crystal; functional; remark; log10 of the doping limit per cm³
calcium-doped CuScO₂ with a dopant concentration of 10^20.05 cm⁻³, annealed at 875 °C after growth at 1100 °C, an anion share of 0.68, a copper share of 1 and a hydrogen partial pressure of 10^0 bar; HSE06 defect energies in mass-action equilibrium; "hydrogen from H2 or its compound with the anion, whichever gives it the lower chemical potential; in holes, at the solubility limit"; 19.20
GaSb:Zn ([Zn] = 10^20.1 cm⁻³, growth temperature 500 °C, anion share 0.7); HSE (33% exact exchange) defect energies in mass action; in holes, at the solubility limit; 20.38